DFT results

r2SCAN predicts that TiPdSi<sub>2</sub>(100) surface (Pmn2<sub>1</sub>) (7.8 Å thick layer) (remark: doubtful: it includes the strain energy of another functional's geometry) has a surface energy of 1.17 J m⁻².

MACE-MPA-0+D3(BJ) (machine-learned potential) gives the (10-10) surface of MgCaO2 (R-3m) (3.7 Å film) a surface energy of 1.73 J m⁻².